Simulation summary

V on Ir's site in amorphous Ir45Ta55, mean over sites | DFT-r2SCAN (remark: this method missed its lab check; a learned potential made the glass; some hops end in hardly any well; only 2 sites gave a value; sites were chosen for an easy hop of the host's atom) | activation energy of the vacancy hop relative to Ir's own (barrier difference less binding) 0.07 eV